DFT results

hexagonal Fe₃InSn₂ [P6/mmm]
functional: r2SCAN meta-GGA
Fe–Fe nearest-neighbor distance: 2.66 Å
minimum Fe–In interatomic distance: 2.66 Å
minimum Fe–Sn interatomic distance: 2.70 Å

Sr2InIrO6 [C2/m]
functional: r2SCAN meta-GGA
minimum Ir–O interatomic distance: 1.96 Å
minimum In–O interatomic distance: 2.13 Å
minimum Sr–O interatomic distance: 2.47 Å

monoclinic Li₂PaNpS₄ [P2/m]
functional: r2SCAN meta-GGA
minimum Li–S interatomic distance: 2.71 Å
minimum Pa–S interatomic distance: 2.75 Å
minimum Np–S interatomic distance: 2.81 Å

cubic Ca₁₂MgZn₆ [Im3̄]
functional: r2SCAN meta-GGA
Zn–Zn nearest-neighbor distance: 2.51 Å
minimum Ca–Zn interatomic distance: 3.00 Å
minimum Ca–Mg interatomic distance: 3.71 Å

Ba3GaAlSi2 [Imm2]
functional: r2SCAN meta-GGA
minimum Ga–Al interatomic distance: 2.53 Å
minimum Al–Si interatomic distance: 2.54 Å
minimum Ga–Si interatomic distance: 2.54 Å
minimum Ba–Ga interatomic distance: 3.48 Å
minimum Ba–Si interatomic distance: 3.48 Å

tetragonal Ti₂MoRh [P4/mmm]
functional: r2SCAN meta-GGA
minimum Ti–Mo interatomic distance: 2.69 Å
minimum Ti–Rh interatomic distance: 2.71 Å

Tl2MoI2Cl4 [C2/m]
functional: r2SCAN+U+rVV10
minimum Mo–Cl interatomic distance: 2.38 Å
minimum Mo–I interatomic distance: 2.80 Å
minimum Tl–Cl interatomic distance: 3.37 Å

NiPd [R-3m]
functional: r2SCAN meta-GGA
minimum Ni–Pd interatomic distance: 2.62 Å

cubic ScPd₆Cu [Fm3̄m]
functional: r2SCAN meta-GGA
minimum Pd–Cu interatomic distance: 2.77 Å
minimum Sc–Pd interatomic distance: 2.77 Å

cubic MgHfCuZn [F4̄3m]
functional: r2SCAN meta-GGA
minimum Hf–Cu interatomic distance: 2.77 Å
minimum Mg–Cu interatomic distance: 2.77 Å
minimum Mg–Zn interatomic distance: 2.77 Å

monoclinic Y₃Sc₂S₇ [C2/m]
functional: r2SCAN meta-GGA
minimum Sc–S interatomic distance: 2.55 Å
minimum Y–S interatomic distance: 2.68 Å

tetragonal Ba₃Sn₄ [P4₂/mnm]
functional: r2SCAN meta-GGA
Sn–Sn nearest-neighbor distance: 2.96 Å
minimum Ba–Sn interatomic distance: 3.49 Å

tetragonal Ti₄WMn₅ [P4/mmm]
functional: r2SCAN meta-GGA
minimum W–Mn interatomic distance: 2.56 Å
minimum Ti–Mn interatomic distance: 2.57 Å

tetragonal Rb₂YbI₄ [I4/mmm]
functional: r2SCAN+rVV10
minimum Yb–I interatomic distance: 3.01 Å
minimum Rb–I interatomic distance: 3.56 Å

trigonal AgUNbO₆ [P3̄1c]
functional: r2SCAN meta-GGA
minimum Nb–O interatomic distance: 2.00 Å
minimum U–O interatomic distance: 2.08 Å
minimum Ag–O interatomic distance: 2.48 Å

Cs2MoO2F4 [Cmc21]
functional: r2SCAN meta-GGA
minimum Mo–O interatomic distance: 1.72 Å
minimum Mo–F interatomic distance: 1.90 Å
minimum Cs–F interatomic distance: 3.06 Å